corundum-type Mg4Ta2O9 (P-3c1)
functional: derived from a search for surface states (r2SCAN)
remark: may differ on a face or cut of like energy
surface-to-bulk band gap ratio (semilocal DFT): 99 %